Computed values

[r2SCAN+U] FeTaMoO6 (P42nm): EFG tensor eigenvalue Vzz for Mo = -2.77 ×10²¹ V/m², molybdenum electric field gradient (EFG) asymmetry parameter = 0.82, Mo NQCC (absolute value) = 1.47 MHz, position of the highest-frequency peak in the molybdenum NQR spectrum = 0.402 MHz
[r2SCAN meta-GGA] Ba2CdIrO6 (Fm-3m): average volume per atom = 14.5 A^3/atom
[r2SCAN meta-GGA] V2CuZn (Pmma): EFG tensor eigenvalue Vzz for Cu = -3.10 ×10²¹ V/m², copper electric field gradient (EFG) asymmetry parameter = 0.14, Cu NQCC (absolute value) = 16.5 MHz, position of the highest-frequency peak in the copper NQR spectrum = 8.27 MHz, EFG tensor eigenvalue Vzz for Zn = 2.68 ×10²¹ V/m², zinc electric field gradient (EFG) asymmetry parameter = 0.88
[r2SCAN+rVV10] hexagonal LaRhSb (P6_3/mmc): average Bader volume of La = 22.3 Å³, average Bader volume of Rh = 24.3 Å³, average Bader volume of Sb = 27.8 Å³
[r2SCAN+rVV10] trigonal Bi3STe2 (P-3m1): average Bader charge of Bi = 0.65 e, average Bader charge of Te = -0.57 e, average Bader charge of S = -0.81 e
[r2SCAN+U+rVV10] monoclinic Cl5Na2V (C2/m): average volume per atom = 24.7 A^3/atom
[r2SCAN+rVV10] orthorhombic C2H6ClN5 (P2_12_12_1): c-axis hole effective mass = 7.0 mₑ, hole effective mass along b = 7.8 mₑ, hole effective mass along the a axis = 33 mₑ
[r2SCAN meta-GGA] cubic AlCuNiPd (F-43m): Re(ε) at 633 nm = -4.4, Im(ε) at 633 nm = 14
[r2SCAN+rVV10] monoclinic CeNa2Te4Y (P2/m): Te 5p orbital occupancy per atom = 4.8, normalized first moment of the occupied Te 5p projected density of states about the VBM = -2.30 eV
[r2SCAN meta-GGA] tetragonal Ag2BaCa2 (I4/mmm): reflectivity at 450 nm = 61 %, reflectivity at 550 nm = 71 %, reflectivity at 633 nm = 76 %, reflectivity at 650 nm = 77 %
[r2SCAN meta-GGA] tetragonal Ac3N5Nb2S2 (I4/mmm): average Bader volume of Ac = 21.5 Å³, average Bader volume of Nb = 10.0 Å³, average Bader volume of N = 13.7 Å³, average Bader volume of S = 27.0 Å³
[r2SCAN+rVV10] monoclinic BaPdSe3Y (P2_1/m): average volume per atom = 27.2 A^3/atom
[r2SCAN+U] monoclinic Ni4O9P2 (P2_1/c): average Bader charge of Ni = 1.38 e, average Bader charge of P = 3.87 e, average Bader charge of O = -1.47 e
[r2SCAN meta-GGA] MgIrSn3 (C2/m): reflectivity at 450 nm = 56 %, reflectivity at 550 nm = 56 %, reflectivity at 633 nm = 54 %, reflectivity at 650 nm = 54 %
[r2SCAN+rVV10] monoclinic C10H6Ag2N10O6 (C2/c): energy separation between the two highest valence bands = 0.00 eV
[HSE06 hybrid DFT] orthorhombic AuO3Sc (Cmmm): calculated smallest direct gap = 2.44 eV, calculated band gap with SOC = 2.24 eV, calculated direct band gap with SOC = 2.49 eV
[r2SCAN meta-GGA] rhombohedral ordered Sr0.75Ca0.25Rh2 (R3m): EFG tensor eigenvalue Vzz for Ca = -0.03 ×10²¹ V/m²
[r2SCAN meta-GGA] orthorhombic AuRh6Sc5 (Immm): interband imaginary permittivity ε″ at 3 eV = 12, interband imaginary permittivity ε″ at 5 eV = 13
[r2SCAN meta-GGA] Pd5Ge (C2/m): elastic modulus c44 = 69.6 GPa, elastic modulus c55 = 51.3 GPa, elastic modulus c66 = 24.9 GPa, elastic modulus c15 = 29.1 GPa, elastic modulus c25 = 11.5 GPa, elastic modulus c35 = -37.9 GPa
[r2SCAN meta-GGA] monoclinic CuPdSr2 (P2_1/m): bandwidth of hyperbolic dispersion = 0.00 eV, average interband contribution to Im(ε) in the 800–2500 nm range = 16
[r2SCAN meta-GGA] trigonal O8SrV2Zr (P-3m1): formation energy = -3.04 eV/atom
[r2SCAN+rVV10] V4S9Br4 (P4/nmm): energy above hull (E_hull) = 0.0 meV atom⁻¹, cohesive energy per atom = 4.03 eV/atom, density ρ = 3.22 g/cm³
[HSE06 hybrid DFT] Ca2AgZn2P3 (P63/mmc): calculated smallest direct gap = 0.31 eV, calculated band gap with SOC = 0.31 eV, calculated direct band gap with SOC = 0.31 eV
[r2SCAN shifted to the HSE06 gap + spin-orbit coupling] monoclinic BiNa2Se4Tl (P2/m): calculated absorption onset relative to the band gap = 0.74 eV, E_onset (direct absorption, α = 10/μm) = 1.64 eV, direct contribution to the absorption coefficient at 589 nm = 10 per μm, photovoltaic efficiency limit of a 0.5 μm film from direct optical transitions = 5.6 %
[r2SCAN meta-GGA] trigonal BaNpO6Sc (P-31c): energy above hull (E_hull) = 76 meV atom⁻¹, cohesive energy per atom = 6.24 eV/atom, density ρ = 5.69 g/cm³, E_form (SOC) = -3.233 eV/atom
[HSE06 hybrid DFT] monoclinic F6MgTa (C2/m): size of the largest magnetic moment inside any tantalum atomic sphere = 0.41 μ_B
[r2SCAN meta-GGA] tetragonal B2GaRu5Sc2 (P4/mbm): EFG tensor eigenvalue Vzz for Sc = -2.55 ×10²¹ V/m², scandium electric field gradient (EFG) asymmetry parameter = 0.98, Sc NQCC (absolute value) = 13.6 MHz, position of the highest-frequency peak in the scandium NQR spectrum = 2.61 MHz, EFG tensor eigenvalue Vzz for Ga = 3.56 ×10²¹ V/m², gallium electric field gradient (EFG) asymmetry parameter = 0.00
[r2SCAN meta-GGA] Cd4SiS6 (Cc): elastic modulus c11 = 68.3 GPa, elastic modulus c12 = 31.2 GPa, elastic modulus c13 = 26.3 GPa, elastic modulus c22 = 65.6 GPa, elastic modulus c23 = 29.3 GPa, elastic modulus c33 = 71.2 GPa
[r2SCAN+rVV10] monoclinic Br6CsTl3 (P2_1/c): EFG tensor eigenvalue Vzz for Cs = -6.68 ×10²¹ V/m², cesium electric field gradient (EFG) asymmetry parameter = 0.88, Cs NQCC (absolute value) = 0.554 MHz, position of the highest-frequency peak in the cesium NQR spectrum = 0.109 MHz
[r2SCAN+rVV10 shifted to the HSE06 gap] C4H6O3S2 (P21/c): index of refraction at 589 nm for light polarized 38° from the c-axis = 1.65, refractive index at 589 nm in a direction 35° from the a axis = 1.86, nb(589 nm) = 1.93
[r2SCAN meta-GGA] C14 Co2Ta (P6_3/mmc): Curie temperature = 665 K, T_MFA = 978 K, Curie-Weiss temperature θCW = 960 K, width of the magnon spectrum = 489 meV
[r2SCAN meta-GGA] orthorhombic Cr5Mo3 (Cmmm): product of resistivity and electron mean free path along the least favourable axis = 16.8 ×10⁻¹⁶ Ω m², charge-current spin polarization Pj = 5 %